When ScN6 (space group #176) is calculated with r2SCAN meta-GGA, the calculated density is 2.10 g cm⁻³, the signed distance to the hull of all other phases (positive above) is 508 meV atom⁻¹, the cohesive energy per atom is 4.81 eV per atom and the density of states at the Fermi level is 0.49 per eV per atom.

We ran r2SCAN meta-GGA on RbVB2O6 (space group Pna21) (remark: without LO-TO splitting) and found that its highest Γ-point phonon frequency is 1501 cm-1.